DFT-HSE06 predicts that Y₇O₆F₉ (Pc) (temperature: 300) has a lattice thermal cond. κ_latt ∥ c (T = 300 K, HSE06, Boltzmann eq.) of 2.48 W/m·K.

r2SCANh gives KHI2 (R-3m) a calculated band gap Eg of 4.95 eV.

Boltzmann equation in r2SCAN+U, with Sm's mass set to 247 gives MoSmO₃ (Pnma) (temperature: 300, mass of: Sm, mass: 247.0) (remark: without scattering by spins) a r2SCAN+U phonon thermal conductivity in the b direction at 300 K from the Boltzmann transport equation with one element's atomic mass changed of 4.43 W/m·K and a c-axis lattice thermal conductivity at 300 K from the Boltzmann transport equation in r2SCAN+U with the atomic mass of one element modified of 3.51 W/m·K.

r2SCAN+rVV10 predicts that In₄Pt₃Pd (R3) has a bulk modulus B0 of 157 GPa.

DFT-r2SCAN predicts that NbMgO₃ (R3c) has a ρ of 4.95 g/cm3, a decomposition energy ΔEd (compound minus competing phases) of 127 meV per atom, an E_coh of 6.12 eV per atom and a N(EF) of 0.16 per eV per atom.

phonons alone in PBEsol, with the spins held in order, at 300 K gives VFe2Co (F-43m) a resistivity due to electron-phonon scattering at 300 K of 42.46 μΩ·cm and an electron mean free path due to electron-phonon scattering at 300 K of 2.4 nm.

DFT-r2SCAN gives RaGeO₃ (P2₁2₁2₁) an enthalpy of formation of -2.43 eV per atom.

DFT-r2SCAN gives Sc4In4N (P4/mmm) an intrinsic resistivity at 300 K of 25.2 μΩ·cm.